DFT results

* TiWNi₆ (P6̄m2): DFT (r2SCAN) imaginary part of the interband dielectric function at 3 eV 25, imaginary part of the interband dielectric function at 5 eV 8.5